Q: What does HSE06 on r2SCAN geometries give for an O atom (bonded to 1 In, 2 Ga and 1 Zn; 3.01 Å from the defect) at interstitial H (charge +1; as a hydroxyl; nearest metals Ga at 2.4 Å, Ga at 2.7 Å, Zn at 2.7 Å, Ga at 2.8 Å and Ga at 3.2 Å) in amorphous InGaZnO4 (remark: such values missed their lab check; a learned potential made the glass; includes a lasting rearrangement of the glass)?
A: The ¹⁷O quadrupole coupling C_Q (eQV_zz/h) is -2.87 MHz.

Task: estimate the HSE06 on r2SCAN geometries result for an O atom (bonded to 2 In and 2 Zn; 3.40 Å from the defect) at interstitial H (charge +1; as a hydroxyl; nearest metals Zn at 2.4 Å, Zn at 2.4 Å, In at 2.6 Å, Zn at 2.8 Å and Zn at 2.9 Å) in amorphous In-Ga-Zn oxide (In:Ga:Zn = 3:1:1) (remark: such values missed their lab check; a learned potential made the glass).
Answer: ¹⁷O quadrupole coupling C_Q (eQV_zz/h) 5.09 MHz

Q: What does r2SCAN with semicore states give for an O atom (bonded to 4 In at 2.09 to 2.22 Å) in amorphous InGaZnO_x (In/Ga/Zn molar ratio 4/2/3) (quenched structure 5, no defects) (remark: such values missed their lab check; a learned potential made the glass)?
A: The ¹⁷O quadrupole coupling C_Q (eQV_zz/h) is 2.52 MHz.

Task: estimate the HSE06 on r2SCAN geometries result for an O atom (bonded to 3 In and 1 Ga at 1.92 to 2.42 Å) in amorphous InGaZnO_x (In/Ga/Zn molar ratio 2/1/1) (quenched structure 2, no defects) (remark: such values missed their lab check; a learned potential made the glass).
Answer: ¹⁷O quadrupole coupling C_Q (eQV_zz/h) 1.47 MHz